Computed values

We ran r²SCAN on an O atom (bonded to 1 In and 2 Ga; 3.74 Å from the defect) at interstitial H (charge +1; as a hydroxyl; nearest metals Ga at 2.4 Å, Ga at 2.6 Å, Ga at 2.9 Å, Ga at 2.9 Å and In at 3.1 Å) in amorphous In-Ga oxide (In:Ga = 1:5) (remark: not checked against measurements; a learned potential made the glass; includes a lasting rearrangement of the glass; without the cell's charged background, about 0.2 eV higher per unit of positive charge; with the core hole its sign may differ) and found that its initial-state O 1s binding-energy shift (relative to its element's mean in the defect-free film) is -0.08 eV and its initial-state O 1s binding-energy shift (relative to the same atom without the defect) is -0.03 eV.

When the recoil ejection of SiO3 from the surface of (10-10) surface of β-phase Si3N4, originally clean, then O-substituted (2 N replaced by 3 O, 6.0 per nm²) (collective kick of the SiO3 unit (shared ligands in) along the surface normal, outward, 1 Si–O and 3 O–Si bonds to the surface, Si at −2.42 Å relative to the highest atom, 1.32 nm² cell, 0 K) is calculated with r²SCAN (remark: not checked against measurements), the frozen-atom removal energy (to take neutral SiO3 far away with every atom frozen) is 20.98 eV.